Simulation summary

Cu2Bi2O2SeS [#99]; r2SCAN; electronic part of the relative permittivity (εel) 11.8; ionic contribution to the dielectric constant 92.2; refractive index 3.43; birefringence 0.233; normal-incidence reflectance below the band gap 0.301; electronic polarizability volume 25.0 Å³ per formula unit